Y4Ru2Zn intermetallic (R-3m, No. 166) / r²SCAN / absorption of a small sphere in water (400 to 700 nm) 18 μm²/μm³ / absorption of a small sphere in water (700 to 1350 nm) 5.7 μm²/μm³
Zr2Zn2InAl intermetallic (P-6m2, No. 187) / r²SCAN / absorption of a small sphere in water (400 to 700 nm) 13 μm²/μm³ / absorption of a small sphere in water (700 to 1350 nm) 5.1 μm²/μm³
hafnium tin sulfide (Hf4SnS8) (R-3m, No. 166) / r²SCAN / absorption of a small sphere in water (400 to 700 nm) 4.4 μm²/μm³ / absorption of a small sphere in water (700 to 1350 nm) 14 μm²/μm³
scandium rhodium silicide (ScRh2Si) (I4/mmm, No. 139) / r²SCAN / absorption of a small sphere in water (400 to 700 nm) 14 μm²/μm³ / absorption of a small sphere in water (700 to 1350 nm) 4.2 μm²/μm³
Hf3CoIn intermetallic (P21/m, No. 11) / r²SCAN / absorption of a small sphere in water (400 to 700 nm) 13 μm²/μm³ / absorption of a small sphere in water (700 to 1350 nm) 5.2 μm²/μm³
Ta2WTe6 (C2/m) / r2SCAN+rVV10 / absorption of a small sphere in water (400 to 700 nm) 9.8 μm²/μm³ / absorption of a small sphere in water (700 to 1350 nm) 5.4 μm²/μm³
Sr3MgIn2 intermetallic (P4/mmm, No. 123) / r²SCAN / absorption of a small sphere in water (400 to 700 nm) 32 μm²/μm³ / absorption of a small sphere in water (700 to 1350 nm) 7.0 μm²/μm³
Ag2Zn3Al4 intermetallic (P3m1, No. 156) / r²SCAN / absorption of a small sphere in water (400 to 700 nm) 3.3 μm²/μm³ / absorption of a small sphere in water (700 to 1350 nm) 0.90 μm²/μm³
YPtSn2 intermetallic (P4/nmm, No. 129) / r²SCAN / absorption of a small sphere in water (400 to 700 nm) 16 μm²/μm³ / absorption of a small sphere in water (700 to 1350 nm) 5.7 μm²/μm³
ScNiPtAl intermetallic (F-43m, No. 216) / r²SCAN / absorption of a small sphere in water (400 to 700 nm) 21 μm²/μm³ / absorption of a small sphere in water (700 to 1350 nm) 6.1 μm²/μm³
Pt2GaSn intermetallic (P-6m2, No. 187) / r²SCAN / absorption of a small sphere in water (400 to 700 nm) 17 μm²/μm³ / absorption of a small sphere in water (700 to 1350 nm) 8.1 μm²/μm³
CuSi3P4 (Fmm2, No. 42) / r²SCAN / absorption of a small sphere in water (400 to 700 nm) 5.5 μm²/μm³ / absorption of a small sphere in water (700 to 1350 nm) 7.7 μm²/μm³
HfZrPd2 intermetallic (Amm2, No. 38) / r²SCAN / absorption of a small sphere in water (400 to 700 nm) 18 μm²/μm³ / absorption of a small sphere in water (700 to 1350 nm) 4.9 μm²/μm³
beta-DyAl3 (R-3m) / r²SCAN / absorption of a small sphere in water (400 to 700 nm) 10 μm²/μm³ / absorption of a small sphere in water (700 to 1350 nm) 4.1 μm²/μm³
KPdSn intermetallic (C2/m, No. 12) / r²SCAN / absorption of a small sphere in water (400 to 700 nm) 27 μm²/μm³ / absorption of a small sphere in water (700 to 1350 nm) 5.5 μm²/μm³
Sr2RuPtIn4 (Amm2) / r²SCAN / absorption of a small sphere in water (400 to 700 nm) 20 μm²/μm³ / absorption of a small sphere in water (700 to 1350 nm) 6.4 μm²/μm³
Ba2AuS (Pmmn) / r2SCAN+rVV10 / absorption of a small sphere in water (400 to 700 nm) 4.7 μm²/μm³ / absorption of a small sphere in water (700 to 1350 nm) 25 μm²/μm³
NbAgIn2 intermetallic (P4/mmm, No. 123) / r²SCAN / absorption of a small sphere in water (400 to 700 nm) 11 μm²/μm³ / absorption of a small sphere in water (700 to 1350 nm) 6.1 μm²/μm³
Y3BiP2 (P-3m1) / r2SCAN+rVV10 / absorption of a small sphere in water (400 to 700 nm) 14 μm²/μm³ / absorption of a small sphere in water (700 to 1350 nm) 6.1 μm²/μm³
Sc2PtSi2 (P4/mbm) / r²SCAN / absorption of a small sphere in water (400 to 700 nm) 11 μm²/μm³ / absorption of a small sphere in water (700 to 1350 nm) 4.7 μm²/μm³
Ba4Ag3 (R-3m) / r²SCAN / absorption of a small sphere in water (400 to 700 nm) 30 μm²/μm³ / absorption of a small sphere in water (700 to 1350 nm) 14 μm²/μm³
PtBiAs (P213) / r²SCAN / absorption of a small sphere in water (400 to 700 nm) 9.0 μm²/μm³ / absorption of a small sphere in water (700 to 1350 nm) 2.9 μm²/μm³
Sr2IrPdGa4 (Amm2) / r²SCAN / absorption of a small sphere in water (400 to 700 nm) 27 μm²/μm³ / absorption of a small sphere in water (700 to 1350 nm) 5.5 μm²/μm³
ScMgIn6 intermetallic (P4/mmm, No. 123) / r²SCAN / absorption of a small sphere in water (400 to 700 nm) 9.4 μm²/μm³ / absorption of a small sphere in water (700 to 1350 nm) 2.1 μm²/μm³